Crystal  Space group  Case  Method  Remark  Result
Sn4C3Ge  P3m1  +1.5% uniaxial strain along [0001], other dimensions held  rev-vdW-DF2  -  mean nearest-neighbour (NN) spacing 2.271 angstrom; d_min(Ge–first shell) 2.574 angstrom; longest Ge bond length in the first coordination shell 2.722 angstrom
AlB3N3P  Cm  biaxially strained by +3% in the (001) plane, cell otherwise fixed  PBEsol  -  mean nearest-neighbour (NN) spacing 1.592 angstrom; d_min(N–first shell) 1.402 angstrom; longest N bond length in the first coordination shell 1.611 angstrom
Bi3SbS2Te4  Cm  under +1.12% shear between [100] and [010]  LDA  -  mean nearest-neighbour (NN) spacing 2.888 angstrom; d_min(S–first shell) 2.589 angstrom; longest S bond length in the first coordination shell 3.177 angstrom
TaS2  -  free-standing 2D crystal  PBE  -  mean nearest-neighbour (NN) spacing 2.484 angstrom; distance between the outermost atomic planes 3.131 angstrom; unit cell dimension a 3.340 angstrom; ⟨dNN⟩ (S site, 3-fold coordination) 2.484 angstrom
ZnHgCd2S4  P3m1  biaxially strained by +1.6% in the (0001) plane, cell otherwise fixed  r2SCAN  -  mean nearest-neighbour (NN) spacing 2.493 angstrom; d_min(Cd–first shell) 2.548 angstrom; longest Cd bond length in the first coordination shell 2.559 angstrom
AlGaIn2N4  Pc  biaxially strained by +1.6% in the (001) plane, cell otherwise fixed  PBEsol  -  mean nearest-neighbour (NN) spacing 1.994 angstrom; d_min(N–first shell) 1.922 angstrom; longest N bond length in the first coordination shell 2.183 angstrom
MoWO6  Pmm2  biaxially strained by +2.4% in the (001) plane, cell otherwise fixed  PBE  -  mean nearest-neighbour (NN) spacing 1.846 angstrom; d_min(W–first shell) 1.770 angstrom; longest W bond length in the first coordination shell 1.951 angstrom
BiAsPI  P3m1  with the lattice vectors of BiSbPI  PBE+D3(BJ)  -  mean nearest-neighbour (NN) spacing 2.864 angstrom; avg. 1NN shell distance (As site) 2.721 angstrom
InAgSe2  P4/nmm  biaxially strained by +3% in the (001) plane, cell otherwise fixed  PBEsol  -  mean nearest-neighbour (NN) spacing 2.777 angstrom; d_min(In–first shell) 2.699 angstrom; longest In bond length in the first coordination shell 2.881 angstrom
Ti2ZrHfO8  C222  uniaxial strain ∥ [001]: +3.6%, transverse dimensions constant  PBEsol  -  mean nearest-neighbour (NN) spacing 1.998 angstrom; d_min(Zr–first shell) 2.058 angstrom; longest Zr bond length in the first coordination shell 2.157 angstrom
Al2Cs2Br3F3  R3m  with the lattice vectors of Cs2Tl2Br3F3  LDA  -  mean nearest-neighbour (NN) spacing 2.441 angstrom; ⟨dNN⟩ (Al site, 3-fold coordination) 2.191 angstrom
OsVLi2O6  R3  with the lattice vectors of Li2NbOsO6  PBE  -  mean nearest-neighbour (NN) spacing 1.941 angstrom; ⟨dNN⟩ (V site, 6-fold coordination) 1.937 angstrom
NiCo2Ir  Pmmm  under +2.4% shear between [010] and [001]  PBE  not the ground state  mean nearest-neighbour (NN) spacing 2.496 angstrom; d_min(Ni–first shell) 2.510 angstrom; longest Ni bond length in the first coordination shell 2.584 angstrom
L10 FeNi  -  under +1.8% shear between [110] and [001]  PBEsol  -  mean nearest-neighbour (NN) spacing 2.460 angstrom; d_min(Ni–first shell) 2.460 angstrom; longest Ni bond length in the first coordination shell 2.505 angstrom
YLuAl2O6  P-3m1  +3.6% uniaxial strain along [0001], other dimensions held  r2SCAN  -  mean nearest-neighbour (NN) spacing 1.962 angstrom; d_min(Al–first shell) 1.859 angstrom; longest Al bond length in the first coordination shell 1.971 angstrom
ScRbO2  P63/mmc  biaxially strained by -4.5% in the (0001) plane, cell otherwise fixed  PBE  -  mean nearest-neighbour (NN) spacing 2.290 angstrom; d_min(O–first shell) 2.127 angstrom; longest O bond length in the first coordination shell 2.127 angstrom